Task: estimate the ωB97M-V/SMD//B3LYP-D4 result for the third intermediate in the aqueous cleavage of the Ge-O bond of GeCl2(OH)-OGeH3 (a cluster model of GeO2) by water (3 further explicit waters, in pure water, associative path; at this point: adduct).
Answer: Wiberg bond order (WBO) of the germanium–oxygen bond to the leaving group 0.46, net atomic charge of the germanium centre from intrinsic atomic orbitals 1.45 e and IAO partial charge of the leaving oxygen atom -0.78 e